H2O2-adsorbed α-cristobalite SiO2 (101) surface, 4.9 single silanol groups/nm², adsorbed without dissociation, 0.61/nm² / r²SCAN+rVV10 (remark: this method missed its lab check) / Ead (negative values indicate attraction to the surface) -0.75 eV
C2H4 on a Si(100)-(2×1) slab whose dimers each hold one OH and one H, with all OH on the same side of the row, adsorbed without dissociation, 0.85/nm² / HSE06-D3//r²SCAN+rVV10 (remark: not checked against measurements; at best metastable, as a reacted form is lower in r2SCAN+rVV10) / Ead (negative values indicate attraction to the surface) -0.33 eV
Mo(110) with adsorbed Cr(CO)6 and no other surface species or termination layer, adsorbed without dissociation, 0.89/nm² / rev-vdW-DF2 (remark: the same calculation in r2SCAN+rVV10 missed its lab check) / Ead (negative values indicate attraction to the surface) -4.49 eV
SOCl2 adsorbed on the hydroxylated anatase TiO2 (001) surface (4.7 terminal OH nm⁻²), adsorbed without dissociation, 0.78/nm² / RPBE-D3//r²SCAN+rVV10 (remark: not checked against measurements; the real surface's reconstruction is left out) / Ead (negative values indicate attraction to the surface) -0.45 eV
BCl3 on hydroxylated rutile SnO2(110) (4.7 terminal OH, 4.7 bridging OH per nm²), adsorbed without dissociation, 0.78/nm² / r²SCAN+rVV10 (remark: not checked against measurements; depends on the slab's thickness) / Ead (negative values indicate attraction to the surface) -1.31 eV
HI adsorbed on Ru(0001) / optB88-vdW//rev-vdW-DF2 (remark: the same calculation in rev-vdW-DF2 missed its lab check; some starts fell apart, so it may be short-lived) / adsorption energy, with more negative values meaning stronger binding -0.77 eV
TiCpCl3 adsorbed on Si-terminated C54-TiSi2(111) / r²SCAN+rVV10//rev-vdW-DF2 (remark: the same calculation in rev-vdW-DF2 missed its lab check) / adsorption energy, with more negative values meaning stronger binding -0.59 eV / formation energy relative to Ti(s), CH4(g), HCl(g) and H2(g) 0.97 eV
Si(nPr)Cl3 adsorbed on bare Cu(111), adsorbed without dissociation, 1.14/nm² / vdW-DF2 (remark: the same calculation in r2SCAN+rVV10 missed its lab check; at best metastable, as a reacted form is lower in r2SCAN+rVV10) / Ead (negative values indicate attraction to the surface) -0.54 eV
HfCl4/β-Si3N4(0001) with 6.0 NH2 and 6.0 NH per nm², adsorbed without dissociation, 0.67/nm² / CCSD(T)-corrected RPA+rSE//r²SCAN+rVV10 (remark: not checked against measurements) / Ead (negative values indicate attraction to the surface) -1.33 eV
MgCp2 adsorbed on chlorinated monoclinic HfO2(-111), with 2.3 terminal Cl and 6.9 bridging Cl per nm², adsorbed without dissociation, 0.76/nm² / rev-vdW-DF2//r²SCAN+rVV10 (remark: not checked against measurements) / Ead (negative values indicate attraction to the surface) -0.46 eV
SnCl4/fluorinated α-Al2O3(0001) (15.3 bridging F nm⁻²), adsorbed without dissociation, 0.73/nm² / rev-vdW-DF2//r²SCAN+rVV10 (remark: not checked against measurements) / Ead (negative values indicate attraction to the surface) -0.30 eV
Al(CH3CH(CH2)CH3)2(acac) adsorbed on Al/Co-terminated CoAl(110), acac: acetylacetonate / RPBE//rev-vdW-DF2 (remark: the same calculation in rev-vdW-DF2 missed its lab check) / adsorption energy, with more negative values meaning stronger binding 0.73 eV / formation energy relative to Al(s), CH4(g), H2O(g) and H2(g) 11.65 eV
RuCp2 adsorbed on fluorinated wurtzite ZnO(10-10), with 11.9 F per nm², adsorbed without dissociation, 0.75/nm² / r²SCAN+rVV10 (remark: not checked against measurements; the surface is metastable, as it has a lower form; a bond of the surface opens) / Ead (negative values indicate attraction to the surface) -1.32 eV
benzene adsorbed on bare NiSi(010), in the setting Pnma, whose b is the shortest axis, coverage 0.89 per nm², intact / r²SCAN+rVV10 (remark: not checked against measurements; the thin slab distorts; the surface is metastable, as it has a lower form) / Ead (negative values indicate attraction to the surface) -1.53 eV